Within r²SCAN, a Hf-for-vanadium substitution (site 1 of 2) in Ta$_3$NbV$_2$C$_6$ [P4mm] (1 out of 8) is found to have an energy of substitution of -1.28 eV. Within r2SCAN+SOC, a Ga-for-Si substitution in MgRuRhSi [F$\bar{4}$3m] (1 out of 8) is found to have an energy of substitution of 0.87 eV. A Sb-for-Te substitution in AgHg$_2$GaTe$_4$ [I$\bar{4}$2m] (1 out of 16) was studied in GGA-PBEsol, where its energy of substitution equals 0.85 eV. A Cs-for-Ba substitution in Ba$_2$Zn$_6$Sn$_3$ [P31m] (1 out of 6) was studied in optB88-vdW (remark: doubtful: it includes the strain energy of another functional's geometry), where its energy of substitution equals 1.57 eV. Within DFT-LDA, a Hg-for-Cd substitution (site 2 of 5) in Cd$_5$ZnS$_3$Te$_3$ [Cm] (1 out of 15) is found to have an energy of substitution of 0.72 eV. A Cl-for-Te substitution (site 2 of 4) in Cd$_3$STe$_2$ [P1] (1 out of 8) was studied in r²SCAN, where its energy of substitution equals -0.02 eV. In substituting for Bi (9-fold site) in Ba10Bi4O3 [I4/mmm] (1 in 8) was studied in GGA-PBEsol, where its energy of substitution equals 1.55 eV. Within rVV10, an As-for-Te substitution (site 2 of 2) in Pt$_2$SSe$_2$Te [Pm] (1 out of 4) is found to have an energy of substitution of 0.11 eV. A Pd-for-Sb substitution in rhombohedral Sb$_2$Te$_3$ [R$\bar{3}$m] (1 out of 14) was studied in optB88-vdW (remark: doubtful: it includes the strain energy of another functional's geometry), where its energy of substitution equals 0.30 eV. A H-for-O substitution (site 1 of 7) in Ba$_3$V$_4$O$_{13}$ [C2/c] (1 out of 26) was studied in HSE, where its energy of substitution equals 4.81 eV. A Pb-for-Nb substitution in wolframite-type InNbO$_4$ (1 out of 4) was studied in r²SCAN, where its energy of substitution equals 9.29 eV. Within MACE-MPA-0 (machine-learned potential), Cu substituting for Pd in CaPdAl6 [P4/mmm] (1 in 4) is found to have an energy of substitution of 1.47 eV. A Ga-for-Sn substitution (next to 5 S and 1 Te) in Sn$_4$S$_6$SeTe [Cm] (1 out of 8) was studied in PBEsol+D3(BJ) (remark: doubtful: it includes the strain energy of another functional's geometry), where its energy of substitution equals 0.45 eV. A Ga-for-Sn substitution (site 2 of 4) in Sn$_8$GeSi$_7$ [P$\bar{4}$] (1 out of 16) was studied in HSE (remark: doubtful: it includes the strain energy of another functional's geometry), where its energy of substitution equals 0.18 eV. A Tl-for-Al substitution in V-phase Sc$_2$AlSi$_2$ (1 out of 6) was studied in LDA+SOC, where its energy of substitution equals 1.11 eV. Within GGA-PBEsol, a P-for-Te substitution (3-fold site) in AgInZrTe$_3$ [P$\bar{1}$] (1 out of 18) (remark: doubtful) is found to have an energy of substitution of 0.48 eV. Within r²SCAN, a Ta-for-Mo substitution in V$_2$Mo$_2$Al$_3$ [R$\bar{3}$m] (1 out of 8) is found to have an energy of substitution of 0.48 eV. Within r2SCAN+D3(BJ)-ATM, an O-for-S substitution (site 2 of 4) in wurtz-kesterite Ag$_2$ZnSiS$_4$ (1 out of 16) (remark: doubtful: it includes the strain energy of another functional's geometry) is found to have an energy of substitution of -1.54 eV. A Si-for-Al substitution (next to 8 Al and 4 Rh) in Rh$_2$Al$_5$ [P6$_3$/mmc] (1 out of 20) was studied in r²SCAN, where its energy of substitution equals 0.89 eV. Se substituting for P (site 2 of 6) in Ga2B2P3Sb [P1] (1 in 12) was studied in DFT-LDA (remark: doubtful: it includes the strain energy of another functional's geometry), where its energy of substitution equals 0.97 eV. Within MACE-MPA-0 (machine-learned potential), a Sc-for-Ti substitution (site 2 of 2) in BaTiO$_3$ [C222$_1$] (1 out of 6) is found to have an energy of substitution of 0.81 eV. Within HSE, an As-for-Se substitution (site 4 of 5) in CdHg$_3$ZnSe$_5$ [Imm2] (1 out of 15) (remark: doubtful: it includes the strain energy of another functional's geometry) is found to have an energy of substitution of 1.99 eV. Within HSE, a Ge-for-Cu substitution in B2 PdCu [Pm$\bar{3}$m] (1 out of 16) is found to have an energy of substitution of -2.41 eV. Within GGA-PBEsol, an Au-for-Co substitution in BaLa$_2$Co [R3m] (1 out of 7) is found to have an energy of substitution of -0.98 eV. Within MACE-MPA-0 (machine-learned potential), a Si-for-Ga substitution (site 4 of 4) in Sc$_2$TiGa$_9$ [P4/mmm] (1 out of 18) is found to have an energy of substitution of 0.42 eV. An Au-for-Ni substitution (4-fold site) in Ni$_5$B$_3$ [Fmmm] (1 out of 20) was studied in HSE, where its energy of substitution equals 2.75 eV. Within HSE, Sn substituting for Pb in AgPb2ClBr4 [C2/m] (1 in 6) (remark: doubtful: it includes the strain energy of another functional's geometry) is found to have an energy of substitution of 0.62 eV. A Sc-for-Hf substitution in HfTaB$_4$ [P6/mmm] (1 out of 4) was studied in BEEF-vdW, where its energy of substitution equals -0.45 eV. Ga substituting for Sn (site 2 of 3) in Ir5Sn7 [I4mm] (1 in 21) was studied in GGA-PBEsol, where its energy of substitution equals 0.14 eV. Within mBEEF, a Cd-for-vanadium substitution in CaV$_2$O$_4$ [Cmcm] (1 out of 12) (remark: doubtful: it includes the strain energy of another functional's geometry) is found to have an energy of substitution of 3.12 eV. Within GGA-PBEsol, an Au-for-In substitution in MgAgCuIn [F$\bar{4}$3m] (1 out of 8) (remark: doubtful) is found to have an energy of substitution of -0.54 eV. Within DFT-LDA, an Ir-for-Nb substitution (6-fold site) in Dion–Jacobson phase CsSr$_2$Nb$_3$O$_{10}$ (1 out of 6) (remark: doubtful: it includes the strain energy of another functional's geometry) is found to have an energy of substitution of 7.67 eV.